r2SCAN meta-GGA predicts that Co at an interstitial site in m-HfO₂ (net spin 1 μB at charge +2 and 2 μB at charge +1) (remark: a lower electronic state was found; such barriers missed their lab check, and real ones can be far lower) has an activation barrier for capture of an electron at charge +2, Marcus model of 0.24 eV.